Computed values

excess hydrogen atom in a-Ru₃₇Ta₃₇N₂₆, in one cell, at the highest saddle of the easiest endless path, with nearby atoms Ru 1.68, Ru 1.71, Ta 1.92 Å away
functional: r²SCAN
remark: a learned potential made the glass
H imaginary frequency, lowest of 3 modes, frozen-host approximation: 506 1/cm
intermediate of the three vibrational eigenfrequencies of the H atom in a static host: 1482 1/cm
H vibrational frequency (frozen host, highest of three modes): 1899 1/cm